Simulation summary

r2SCAN meta-GGA gives La₅Si₃N₉ (space group Cmce) a C11 of 257 GPa, a C12 of 86.6 GPa, a C13 of 66.7 GPa, a C22 of 247 GPa, a C23 of 104 GPa and a C33 of 281 GPa.